β-Si3N4(0001) with 6.0 × 10¹⁴ NH2/cm² and 6.0 × 10¹⁴ NH/cm², etch step (*N)2(*NH)SiBr + HCl(g) → (*N)2SiBrCl···*NH2 (HCl adding across the Si-N back bond (to *NH)), 1.50 nm² cell by RPBE//r²SCAN+rVV10 (remark: not checked against measurements; other bonds change too) -> product energy minus the sum of the isolated reactant energies 0.04 eV
baddeleyite-type HfO2, Mg–F defect pair (Mg_Hf–F_O), charge 0, spin 1/2, on the O site with 3 Hf at a mean 2.08 Å, about C1 symmetry, nucleus: O with 3 Hf at 2.03 to 2.16 Å, 2.88 Å from the atom with the most spin by HSE06 (remark: this charge is never the stable one) -> p-orbital spin population in the atom's PAW sphere 0.026 electrons
adlayer of CH on Al/Cu-terminated η2-CuAl(001) (axes b < c < a), 1.23 nm² cell by RPBE//rev-vdW-DF2 (remark: not checked against measurements) -> E_form per adsorbate (mean, 0.8 nm⁻², reference states CH4(g), H2(g)) 1.68 eV, E_form per adsorbate (mean, 4.1 nm⁻², reference states CH4(g), H2(g)) 1.72 eV
surface-fluorinated α-Al2O3(0001), 10.2 F nm⁻², reaction Al(THF)* + 3 F* → Al vacancy + AlF3(THF)(g) at a top Al atom (originally bonded to 3 F and 3 O), in a rebuilt form of the surface, 1.37 nm² cell by ωB97M-V//r²SCAN+rVV10 (remark: not checked against measurements; the surface has many rebuilt forms, and lower ones may exist) -> energy cost of releasing the etch product from the surface into the gas phase 5.24 eV
clean Ni(111) single-crystal surface, ordered monolayer of C6H6O (R-OH → RO* + ½ H2, R = phenyl), 3.85 molecules per nm², 2 per cell by rev-vdW-DF2 (remark: not checked against measurements; uncertain by about 0.2 μB; a ring has leant over, and binds through its carbons) -> spin moment of the ferromagnetic slab after coating minus that before -0.6 μB per molecule
InAlP2 (P-4m2) with Zn on 12.5% of the In sites (1.4×10²¹ cm⁻³), ordered alloy, periodic array of neutral dopants, at the undoped r2SCAN lattice, no spin-orbit coupling by TASK on r²SCAN geometries (remark: the same calculation in HSE06 missed its lab check) -> conductivity effective mass of the undoped host with an equal hole concentration in jellium 0.684 mₑ, unscreened plasma energy of the pristine host with as many holes and a uniform compensating background charge 1.66 eV
fluorine diffusion along the Σ11 (113)[1-10] symmetric tilt grain boundary in face-centered cubic rhodium by RPBE (remark: the same calculation in r2SCAN missed its lab check) -> segregation energy, E_seg, with respect to the most stable bulk site in Rh (negative for attraction) -0.73 eV
HfSi2 in Cmcm, free-standing 0.47 nm thick (110) film, 8 atomic layers, both faces Si-terminated and cut 0.38 Å above the next Si layer by RPBE on rescaled r²SCAN geometries -> g(E_F), electronic density of states per atom at the Fermi level 0.451 states/(eV atom)
single Mn atom on suspended monolayer h-BN with a B monovacancy, 4% biaxial tension applied, where it lands, in a periodic sheet of 71 atoms by r²SCAN+rVV10 -> HOMO energy referenced to vacuum at the atom-bearing face -4.60 eV, energy of the lowest unoccupied state referenced to the atom-side vacuum level -3.94 eV
cubic TaN in Fm-3m, unsupported (100) film with a thickness of 1.1 nm, made, 5 atomic layers, 300 K, current along [011] by PBEsol on rescaled r²SCAN geometries (remark: not checked against measurements) -> width-normalized ballistic conductance 17.2 G₀/nm, specific ballistic conductance G_b/A 1.22 ×10¹⁵ S/m², Sharvin conductance per unit area relative to the bulk value 0.731, CRTA conductivity divided by the bulk value at identical τ 0.531
alpha-CaF2, Ga substituting for Ca, with the pure elements as reservoirs by HSE06 (remark: not checked against measurements) -> ΔE_f(q = -3) with the Fermi energy at the VBM 30.99 eV, ΔE_f(q = -4) with the Fermi energy at the VBM 40.39 eV
H/Ru(0001) (1 ML, fcc hollow), C atom (in a molecule with no bond to the surface; bonded to H, 2 C and Ru; one of 8 alike) of intact adsorbed Ru(EtCp)2, coverage 0.99 per nm² by PBEsol ΔSCF on r²SCAN+rVV10 geometries (remark: its lab check passed, but had no case like this; the hole is probably overscreened in this small cell) -> E_B(C 1s) (E_F = 0, calibrated to one experimental line) 284.42 eV